DFT results

Pd2PtFe9 [P-3m1]; EAM (force field); elastic constant C44 39.26 GPa; VRH Poisson's ratio 0.358; longitudinal wave velocity of the polycrystalline aggregate 4.497 km/s; S-wave velocity of the polycrystalline material 2.116 km/s; Debye temperature from elastic constants 306.2 K
CuScSe2 [P3m1]; MACE-MPA-0 (machine-learned potential); elastic constant C44 22.94 GPa; VRH Poisson's ratio 0.317; longitudinal wave velocity of the polycrystalline aggregate 4.471 km/s; S-wave velocity of the polycrystalline material 2.314 km/s; Debye temperature from elastic constants 277.7 K
Sc2Pd2Sn [P4/mbm]; PET-OMat-S (machine-learned potential); elastic constant C44 42.30 GPa; VRH Poisson's ratio 0.335; longitudinal wave velocity of the polycrystalline aggregate 4.511 km/s; S-wave velocity of the polycrystalline material 2.247 km/s; Debye temperature from elastic constants 279.5 K
Hf4ZrC5 [I4/m]; MACE-MPA-0 (machine-learned potential); elastic constant C44 196.5 GPa; VRH Poisson's ratio 0.214; longitudinal wave velocity of the polycrystalline aggregate 6.975 km/s; S-wave velocity of the polycrystalline material 4.205 km/s; Debye temperature from elastic constants 593.3 K
Ga2Cu2MgSr [P-3m1]; PET-MAD-S 1.6 (machine-learned potential); elastic constant C44 27.35 GPa; VRH Poisson's ratio 0.250; longitudinal wave velocity of the polycrystalline aggregate 4.583 km/s; S-wave velocity of the polycrystalline material 2.645 km/s; Debye temperature from elastic constants 325.6 K
RbNbI6 [R-3]; r²SCAN; elastic constant C44 6.94 GPa; VRH Poisson's ratio 0.308; longitudinal wave velocity of the polycrystalline aggregate 1.756 km/s; S-wave velocity of the polycrystalline material 0.924 km/s; Debye temperature from elastic constants 88.11 K
AgSc3Mg2 [P4/mmm]; MACE-MPA-0 (machine-learned potential); elastic constant C44 45.59 GPa; VRH Poisson's ratio 0.273
CuPd5Mg4 [P4/mmm]; MACE-MPA-0 (machine-learned potential) (remark: doubtful: the cell is unstable against strain in DFT); elastic constant C44 61.37 GPa; VRH Poisson's ratio 0.337